First-principles data

Compound	Symmetry	System	Functional	Minimum P-Rh distance [Å]	Minimum P-Si distance [Å]	P offset from the closest perfect-lattice Si position (a vacancy) [Å]
RhSi	Pnma	V_Rh–P complex, 5 Rh and 3 Si neighbouring P, after migration of one Si from its own sublattice to that of Rh	r2SCAN	2.32	2.60	0.12